{"compound": "rhombohedral C1 Cr1 Nb1 Si1", "space_group": "R3m, No. 160", "system": "at 4.5 GPa", "method": "LAK", "total magnetic moment per atom [μ_B/atom]": 0.52}